{"compound": "ordered Ta0.5Nb0.5S2", "space_group": "P63/mmc", "system": "As dopant on a S site (As_{S}) (next to 3 Ta), 4.17% As", "method": "PBE+D3(BJ)", "a-axis lattice constant [Å]": 3.314, "cell parameter along the c axis [Å]": 22.83, "average distance from the impurity site to the 3 nearest atoms [Å]": 2.598, "per-atom volume change ΔV/V0 [%]": -0.532}
{"compound": "FeCo2Ni3", "space_group": "C2/m", "system": "(100) surface, 8.0 Å film", "method": "GGA-PBEsol", "density of electronic states g(E) within roughly 0.2 eV on either side of the Fermi level [states/eV per atom]": 1.142, "spin polarization near the Fermi level [%]": -72.86, "maximum atom-resolved spin moment [μ_B]": 2.829}
{"compound": "ordered Cd0.2Zn0.8Se", "space_group": "I-4m2", "system": "(100) face, 8.1 Å film", "method": "GGA-PBEsol", "average nearest-neighbor distance [Å]": 2.421, "separation of the film's two opposite outermost atomic planes [Å]": 6.615, "min. internuclear distance [Å]": 2.392}
{"compound": "Bi2Sb2SeTe5", "space_group": "Pm", "system": "sheet, 3 layers", "method": "PBE+D3(BJ)", "energy of cleavage [J m-2]": 0.4}
{"compound": "C1b NiMnSb", "system": "(110) face, 8.3 Å film", "method": "GGA-PBE", "net magnetization [Bohr magnetons per atom]": 1.3}
{"compound": "Mg3Se2S", "space_group": "Cmc21", "method": "MACE-MPA-0 (machine-learned potential)", "bulk modulus [GPa]": 48}
{"compound": "GdYN2", "space_group": "P4/mmm", "method": "MACE-MPA-0 (machine-learned potential)", "formation enthalpy [eV/atom]": -1.7}
{"compound": "CaZrSi2", "system": "(010) slab, about 8 Å thick (on the ordered crystal's own axes)", "method": "r²SCAN+SOC", "electronic density of states at the Fermi level N(EF) [states/eV per atom]": 0.785}
{"compound": "ZrSn3S8", "space_group": "C2/m", "system": "Sb dopant on a S site (Sb_{S}) (site 3 of 4), 6.25% Sb", "method": "rev-vdW-DF2", "calculated energy gap between occupied and unoccupied states [eV]": 0.000}
{"compound": "In2GaAlN4", "space_group": "Cm", "system": "(010) surface, 6.7 Å film", "method": "HSE06@PBE", "calculated smallest direct gap [eV]": 1.968}
{"compound": "Cs2LiGaH5F", "space_group": "Cm", "method": "GGA-PBEsol", "average distance between F and its 2 nearest neighbours [Å]": 2.223, "average distance between H and its 2 nearest neighbours [Å]": 1.905}
{"compound": "In2NP", "space_group": "P3m1", "system": "(11-20) face, 7.8 Å film", "method": "PW91", "ionization potential (IP) [eV]": 5.3}
{"compound": "W2S3Se", "space_group": "P-6m2", "system": "neutral W vacancy (site 3 of 3), 36-atom cell", "method": "PBE+D3(BJ)", "average outward relaxation of the first-neighbor shell around the defect [Å]": 0.037, "maximum host-atom displacement [Å]": 0.069}
{"compound": "AlN", "system": "two-dimensional structure", "method": "HSE06", "calculated energy band gap [eV]": 4.0}
{"compound": "ordered ZnS0.25Se0.75", "space_group": "Cm", "system": "As dopant on a Se site (As_{Se}) (site 3 of 4), 16.7% As", "method": "r²SCAN", "a-axis lattice constant [Å]": 13.48, "b-axis lattice constant [Å]": 7.952, "cell parameter along the c axis [Å]": 6.864, "average distance from the impurity site to the 4 nearest atoms [Å]": 2.412, "per-atom volume change ΔV/V0 [%]": -0.308}
{"compound": "ordered Sc0.6In0.4N", "space_group": "I4/mmm", "method": "SevenNet-l3i5 (machine-learned potential)", "elastic stiffness constant C44 [GPa]": 108.9, "Poisson's ratio (Hill)": 0.262, "vL (polycrystal) [km s⁻¹]": 7.510, "vt (polycrystal) [km s⁻¹]": 4.267, "Debye temperature ΘD from the average sound velocity [K]": 614.1}
{"compound": "FeB-type HfSi", "system": "(100) face, 10.2 Å film", "method": "r²SCAN", "surface formation energy [J m-2]": 2.6}
{"compound": "NbWTi2O8", "space_group": "Cm", "system": "neutral interstitial F (F_{i}), 36-atom cell", "method": "GGA-PBEsol", "density of electronic states g(E) within roughly 0.4 eV on either side of the Fermi level [states/eV per atom]": 0.123}
{"compound": "Ti2HgC2", "space_group": "P4mm", "method": "GGA-PBEsol", "density of electronic states g(E) within roughly 0.4 eV on either side of the Fermi level [states/eV per atom]": 0.315}
{"compound": "MoSeTe", "space_group": "P3m1", "system": "two-dimensional structure, 1 layer", "method": "LDA", "remark": "doubtful", "conduction band minimum below the vacuum level [eV]": 4.4}
{"compound": "alpha-TeO2", "system": "(001) face, 9.3 Å film", "method": "HSE06@PBE", "conduction band minimum below the vacuum level [eV]": 2.5}
{"compound": "AlBN2", "space_group": "P3m1", "method": "r²SCAN", "a-axis lattice constant [Å]": 2.858, "cell parameter along the c axis [Å]": 4.648, "mass per unit volume [g/cm³]": 3.325, "average nearest-neighbor distance [Å]": 1.642, "min. internuclear distance [Å]": 1.518}
{"compound": "AlInO3", "space_group": "R3c", "system": "W dopant on an In site (W_{In}), 1 in 8", "method": "GGA-PBE", "total spin magnetic moment of the cell [μ_B]": 2.926, "maximum atom-resolved spin moment [μ_B]": 2.294}
{"compound": "V2Sn2S6TeSe", "space_group": "P3m1", "method": "r²SCAN", "density of electronic states g(E) within roughly 0.4 eV on either side of the Fermi level [states/eV per atom]": 0.341, "spin polarization near the Fermi level [%]": 76.46, "maximum atom-resolved spin moment [μ_B]": 1.372}